Computed values

Ca1 Dy4 O8 Ra1 (Pmc2₁) by PBE0 → theoretical density 8.23 g/cm³, decomposition energy ΔEd (compound minus competing phases) 56 meV atom⁻¹
monoclinic PdBi₂ by r2SCAN+rVV10 → bulk elastic modulus 66 GPa